crystal	space group	theory	result
HfPd5Si	P4/mmm	r²SCAN	CIELAB lightness L* 81; redness (a*) -1; CIELAB b* -3; chroma C* 3
MoPt12Cu3	P4/mmm	r²SCAN	atomic volume 15 Å³ per atom
CaLaRhAu	Amm2	r²SCAN	ħω_p (intraband, unscreened) 3.71 eV; minimum unscreened plasma energy over polarizations 3.45 eV; lowest plasmon energy 11.60 eV; −Re(ε)/Im(ε) at a wavelength of 633 nm 0.12; percentage of solar radiation absorbed by an opaque slab 44 %; visible transmittance T_vis at a film thickness of 10 nm 25 %
HfCoZn2	Pmmn	r²SCAN	mean Bader charge on hafnium atoms 1.46 e; mean Bader charge on cobalt atoms -0.77 e; mean Bader charge on zinc atoms -0.34 e